r²SCAN+rVV10 run on bare Si0.5Ge0.5(100), with buckled dimers (p(2×2)), C atom (in CH3AlCl; bonded to 3 H and Al) of reacted AlMe2Cl (split into CH3AlCl (on Ge and Si) and CH3 (on Si)), coverage 0.82 per nm² (remark: one random arrangement of the alloy; other products may be lower) finished: smallest bond length d(C–H) = 1.09 Å, longest C–H bond = 1.10 Å, C–Al bond length = 1.93 Å, z − z(top heavy atom of the adsorbate-free surface) = 1.8 Å
r²SCAN+rVV10 run on fluorinated monoclinic HfO2(-111) with a surface F density of 18.3 × 10¹⁴ cm⁻², C atom (bonded to 2 H, N and C; C-N 1.46 Å, C-C 1.53 Å; one of 3 alike) of intact adsorbed Hf(NEtMe)4, coverage 0.76 per nm² (remark: the surface is metastable, as it has a lower form; a bond of the surface opens) finished: smallest bond length d(C–H) = 1.09 Å, longest C–H bond = 1.10 Å, z − z(top heavy atom of the adsorbate-free surface) = 3.7 Å